First-principles data

## Ca3Hg2 (P4/mbm), (310) surface plane
r2SCAN results
work function Φ: 3.06 eV

## SrAu2Al2 (I4/mmm), (102) surface plane
r2SCAN results
work function Φ: 3.47 eV

## MnNi3Ge2 (P63/mmc), (11-20) surface plane
r2SCAN results
work function Φ: 4.76 eV

## Pt6Cu5Ge (Cmmm), (001) surface plane
r2SCAN results
work function Φ: 4.63 eV